Q: What does r²SCAN+rVV10 give for Hf2Ti2NbC4N (space group Imm2) (remark: doubtful: it includes the strain energy of another functional's geometry)?
A: The Hf2Ti2NbN5–Hf2Ti2NbC5 mixing energy (Imm2 endmembers as reference) is -43.42 meV/atom.